Calculated properties

| compound | symmetry | system | functional | result |
|---|---|---|---|---|
| CrSI | #59 | - | r²SCAN+rVV10 | K0 31 GPa |
| Cu72AgSi23 | #187 | - | r2SCAN | net magnetic moment μ 0.00 μB per atom |
| Ca2AlF7 | #62 | - | r2SCAN | modulus of rigidity 21 GPa; Young's modulus (Y) 58 GPa |
| MgAl36N36 | #156 | no spin | r2SCAN | ρ 3.24 g/cc; E_coh 5.63 eV per atom |